According to TASK, an O vacancy with added H near the interface of amorphous La2O3 on amorphous SiO2 (0.5 Å into the amorphous La2O3 from interface 1) (remark: one site in one model; a metastable level in HSE06; the passivant doesn't stay bonded at the defect; a nearby site is lower; a lower state of another sort isn't counted; includes a wider rearrangement of the stack; an unsure charge correction; the same calculation in HSE06 missed its lab check) has a trap energy E_T − E_V for the +3/+2 transition, with respect to the a-La2O3 valence band of 1.11 eV.